reaction Mo(Cp)* + O* → Mo* + cyclo[CH(O)CHCHCHCH]* on Mo(321); RPBE//rev-vdW-DF2 (remark: only an estimate, as no saddle converged); reaction barrier referenced to the separately adsorbed reactants: 2.23 eV
H* + RuHF4* → H2* + RuF4* on Al-terminated RuAl(100); rev-vdW-DF2 (remark: this method missed its lab check); reaction barrier referenced to the separately adsorbed reactants: 1.76 eV
conversion of adsorbed AlH(CH3)2 and adsorbed TaBr5 into adsorbed AlH(CH3)2Br and adsorbed TaBr4 on Al-terminated Al3Ta(110); optB88-vdW//rev-vdW-DF2 (remark: the same calculation in rev-vdW-DF2 missed its lab check; further bonds break past the saddle); reaction barrier referenced to the separately adsorbed reactants: 0.20 eV
the reaction Al(CH3)2* + RuCl2(CO)3* → Al(CH3)2Cl* + RuCl(CO)3* on Ru(0001); optB88-vdW//rev-vdW-DF2 (remark: the same calculation in rev-vdW-DF2 missed its lab check; only an estimate, as no saddle converged); reaction barrier referenced to the separately adsorbed reactants: 0.25 eV
reaction Ni(EtCp)2* + H* → Ni(EtCp)* + EtCpH* on Ni-terminated δ-Ni2Si(100) (axes b < a < c), EtCpH: 1-ethylcyclopentadiene; r2SCAN+rVV10//rev-vdW-DF2 (remark: the same calculation in rev-vdW-DF2 missed its lab check; the path may rise further; only an estimate, as no saddle converged); reaction barrier referenced to the separately adsorbed reactants: 0.92 eV
the reaction H2* + Cl* → HCl* + H* on Si/Ti-terminated C54-TiSi2(131) (axes a < b < c); optB88-vdW//rev-vdW-DF2 (remark: the same calculation in rev-vdW-DF2 missed its lab check; freeing the products takes more than this barrier; a reactant or product has no intact minimum); reaction barrier referenced to the separately adsorbed reactants: 1.62 eV
H* + Ti(C2H5)(CH3)Cl2* → C2H6* + Ti(CH3)Cl2* on Al-terminated Al3Ti(110); rev-vdW-DF2 (remark: this method missed its lab check); reaction barrier referenced to the separately adsorbed reactants: 0.84 eV
the reaction Al(C2H5)3Cl* + Ti(N(CH3)2)2Cl* → Ti(N(CH3)2)2(C2H5)Cl* + Al(C2H5)2Cl* on Al-terminated γ-TiAl(110); r2SCAN+rVV10//rev-vdW-DF2 (remark: the same calculation in rev-vdW-DF2 missed its lab check; DFT didn't follow the whole path; the slab's lower magnetic state isn't used); reaction barrier referenced to the separately adsorbed reactants: 1.24 eV
the reaction SiH4* + Br* → SiH3* + HBr* on Si-terminated NbSi2(10-12); r2SCAN+rVV10//rev-vdW-DF2 (remark: the same calculation in rev-vdW-DF2 missed its lab check; the surface itself rearranges; a lower path, on which other bonds change too, may exist; only an estimate, as no saddle converged); reaction barrier referenced to the separately adsorbed reactants: 1.86 eV
reaction Co(EtCp)* + O* → Co* + cyclo[C(CH2CH3)(O)CHCHCHCH]* on Co(0001); r2SCAN+rVV10//rev-vdW-DF2 (remark: the same calculation in rev-vdW-DF2 missed its lab check; its magnetic state may differ from rev-vdW-DF2's; a lower path, on which other bonds change too, may exist); reaction barrier referenced to the separately adsorbed reactants: 2.08 eV
the reaction MoO(OH)Br2* + H* → MoOBr2* + H2O* on Si-terminated hexagonal MoSi2(10-11); r2SCAN+rVV10//rev-vdW-DF2 (remark: the same calculation in rev-vdW-DF2 missed its lab check; only an estimate, as no saddle converged); reaction barrier referenced to the separately adsorbed reactants: 1.46 eV
HCOOH + F → HCOO + HF reaction with all species adsorbed on Ir(111); optB88-vdW//rev-vdW-DF2 (remark: the same calculation in rev-vdW-DF2 missed its lab check; a lower minimum lies just before the saddle; the top lies below the separated reactants or products); reaction barrier referenced to the separately adsorbed reactants: -0.20 eV
Ta(NH)Br(a) + H(a) → Ta(NH)(a) + HBr(a) on an ε-TaN(10-11) slab terminated by N atoms; r2SCAN+rVV10//rev-vdW-DF2 (remark: the same calculation in rev-vdW-DF2 missed its lab check; only an estimate, as no saddle converged; the top lies below the separated reactants or products); reaction barrier referenced to the separately adsorbed reactants: 2.73 eV
the reaction RhCp(CO)2* + H* → Rh(CO)2* + CpH* on Rh(111); r2SCAN+rVV10//rev-vdW-DF2 (remark: the same calculation in rev-vdW-DF2 missed its lab check; the path may rise further; only an estimate, as no saddle converged; the slab's lower magnetic state isn't used); reaction barrier referenced to the separately adsorbed reactants: 0.42 eV
the reaction RhCl(PF3)2* + Si* → Rh(PF3)2* + SiCl* on Si-terminated MnP-type RhSi(011) (axes b < a < c); RPBE//rev-vdW-DF2 (remark: a lower minimum lies just before the saddle); reaction barrier referenced to the separately adsorbed reactants: 0.47 eV
NH3* + I* -> NH2* + HI* on Al/Co-terminated CoAl (110); rev-vdW-DF2 (remark: this method missed its lab check); reaction barrier referenced to the separately adsorbed reactants: 1.97 eV
RhCl(PF3)2* + AlCl3* → Rh(PF3)2* + AlCl4* on RhAl(110) (Al/Rh termination); RPBE//rev-vdW-DF2 (remark: only an estimate, as no saddle converged; further bonds break past the saddle); reaction barrier referenced to the separately adsorbed reactants: 1.09 eV
the reaction CH2CH* + O* → CH2C* + OH* on Cu(111); rev-vdW-DF2 (remark: this method missed its lab check); reaction barrier referenced to the separately adsorbed reactants: 0.91 eV
WF6 + B → WF5 + BF reaction with all species adsorbed on W(110); RPBE//rev-vdW-DF2 (remark: an adsorbed state has a lower form, perhaps behind a barrier; DFT didn't follow the whole path); reaction barrier referenced to the separately adsorbed reactants: 0.73 eV
MoCl4* + Si* -> MoCl3* + SiCl* step on the Si-terminated Mo3Si(110) slab; RPBE//rev-vdW-DF2; reaction barrier referenced to the separately adsorbed reactants: 0.41 eV
reaction Ti(N(CH3)2)(NH2)(Cp)* + H* → Ti(NH2)(Cp)* + HN(CH3)2* on N/Ti-terminated TiN(100); r2SCAN+rVV10//rev-vdW-DF2 (remark: the same calculation in rev-vdW-DF2 missed its lab check; the saddle is only one stage's, and another may be higher; DFT didn't follow the whole path); reaction barrier referenced to the separately adsorbed reactants: 1.53 eV